Calculated properties

Task: estimate the MACE-MPA-0 (machine-learned potential) result for PdLuLiGe (space group F-43m, #216).
Answer: K0 102 GPa

Task: estimate the WC result for Bi2Ba3O7 (space group I4/mmm, #139) ((001) biaxial strain, ε = +3%).
Answer: calculated band gap 0.00 eV

Q: What does GGA-PBEsol give for Mg4GaSn5 (space group P4/mmm)?
A: The average DOS within approximately ±0.2 eV of the Fermi level is 0.423 states/eV per atom.

Task: estimate the r²SCAN result for Pt2Ag6Mn (space group Immm, #71) (ferromagnetic order).
Answer: calculated band gap 0.00 eV